Computed values

crystal; symmetry; case; functional; formation energy [eV]
As₅In₇P₂; #160; neutral arsenic vacancy (site 2 of 5), relative to the pure elements, supercell of 42 atoms; DFT (r2SCAN); 2.9
MgO₆Sn₅; #8; neutral oxygen vacancy (site 2 of 3), relative to the pure elements, supercell of 36 atoms; MACE-MPA-0+D3(BJ) (machine-learned potential); 3.9
AsGePZn; #160; neutral fluorine at an interstitial site, relative to the pure elements, supercell of 28 atoms; DFT (PBEsol); -1.5
Heusler MnNi₂Si; -; neutral silicon antisite on the nickel site, relative to the pure elements, supercell of 32 atoms; DFT (PBEsol); 1.3